Calculations on CdCuTlTe2 [I-4m2] with r²SCAN+rVV10 yield a volume of 27.9 Å^3/atom. Calculations on Sn2Ir2Np [P4/nmm] with DFT-r2SCAN (remark: the magnetic order is undecided) yield a magnetization M of 0.00 μ_B/atom.